Compound  System  Method  Remark  O 1s BE shift (initial state only) vs. mean O BE of the defect-free film [eV]  Initial-state oxygen 1s core-electron binding energy minus that of the same atom without the defect [eV]
amorphous InGaZnO<sub>4</sub> with a low mass density of 4.75 g cm⁻³  O atom (bonded to 2 In and 2 Zn; 3.76 Å from the defect) at interstitial H (charge +1; as a hydroxyl; nearest metals In at 2.6 Å, In at 2.6 Å, Ga at 2.8 Å, Zn at 3.4 Å and In at 3.5 Å)  r2SCAN  not checked against measurements; a learned potential made the glass; without the cell's charged background, about 0.2 eV higher per unit of positive charge; with the core hole its sign may differ  -0.01  -0.11